According to DFT (PBEsol), Cd2Na2Rb2Te3Se (Pm) has a mh* (harmonic average over directions) of 0.438 m0 and a maximum phonon frequency at Γ (simulation cell) of 207.0 1/cm.
According to M06-SX, RhRb2Cs2O4 (Cm) has a calculated energy band gap of 2.89 eV.
According to r2SCAN meta-GGA, Ag_Cu (12-fold site) in Cu4Hf3Si2 (P-62m) (1 out of 12) has a ΔE_sub of 0.70 eV.
According to HSE06 hybrid DFT, Pt7ZnSc4 (P1) (dopants close together) has a DOS within ~0.4 eV of EF of 0.243 states/eV per atom.